DFT results

According to r2SCAN meta-GGA, the (2-1-14) trigonal Cr<sub>2</sub>S<sub>3</sub> surface (terminated by 3 S, with 4 Cr beneath) has a position of filled surface states above the valence band edge of 0.30 eV, an offset of the empty surface band minimum below the bulk CBM of 0.22 eV and a tensile surface stress τ averaged over in-plane directions of 0.9 N/m.
At the r2SCAN+U level, the (010) surface of marokite (CaMn<sub>2</sub>O<sub>4</sub>) (terminated by half a plane of O, with O beneath) shows a position of filled surface states above the valence band edge of 0.63 eV and a tensile surface stress τ averaged over in-plane directions of 0.0 N/m.
At the r2SCAN meta-GGA level, the (111) anti-bixbyite Mg<sub>3</sub>N<sub>2</sub> surface (terminated by 3 Mg, with 3 Mg and 6 Mg beneath) shows a position of filled surface states above the valence band edge of 0.23 eV, an offset of the empty surface band minimum below the bulk CBM of 0.80 eV and a tensile surface stress τ averaged over in-plane directions of 0.9 N/m.
At the r2SCAN meta-GGA level, the (001) triclinic Ba<sub>8</sub>Al<sub>10</sub>O<sub>5</sub>(BO<sub>3</sub>)<sub>12</sub> surface (space group P-1) (terminated by 2 Ba, with O<sub>6</sub>B beneath) shows a position of filled surface states above the valence band edge of 0.11 eV and a tensile surface stress τ averaged over in-plane directions of -0.1 N/m.
At the r2SCAN+U level, the (011) monoclinic BaMnFeF<sub>7</sub> surface (space group P2<sub>1</sub>/c) (F-terminated, with F, half a plane of F and BaFeF beneath) shows a position of filled surface states above the valence band edge of 0.21 eV, an offset of the empty surface band minimum below the bulk CBM of 0.35 eV and a tensile surface stress τ averaged over in-plane directions of 0.3 N/m.
According to r2SCAN+rVV10, the (110) surface of Cs3SbO3 (space group P213) (ending in O over CsO2) has a position of filled surface states above the valence band edge of 0.42 eV, an offset of the empty surface band minimum below the bulk CBM of 0.31 eV and a tensile surface stress τ averaged over in-plane directions of 0.2 N/m.
According to r2SCAN meta-GGA, the (100) surface of SiO2 (space group C2/c) (ending in SiO over O) has a position of filled surface states above the valence band edge of 1.59 eV, an offset of the empty surface band minimum below the bulk CBM of 0.56 eV and a tensile surface stress τ averaged over in-plane directions of 2.6 N/m.
At the r2SCAN meta-GGA level, the (110) thortveitite-type In<sub>2</sub>Ge<sub>2</sub>O<sub>7</sub> surface (space group C2/m) (terminated by 2 O, with In beneath) shows a position of filled surface states above the valence band edge of 0.27 eV and a tensile surface stress τ averaged over in-plane directions of 3.2 N/m.